First-principles data

With PBEsol ΔSCF on r2SCAN+rVV10 geometries, we obtain for a surface Pt atom (bonded to 9 Pt, and to Mo of the adsorbate; 0.1 Å above the adsorbate-free surface's top heavy atom) beside intact adsorbed MoO2Cl2 on uncovered (111) face of platinum (surface coverage 0.94 nm⁻²) (remark: its lab check passed, but had no case like this; partly dissociated, with a bond stretched by over 18%) a Pt 4f7/2 core-level binding energy relative to EF (calibrated against one experimental peak) of 71.41 eV and an EB(Pt 4f7/2) − EB(substrate Pt 4f7/2) of 0.35 eV.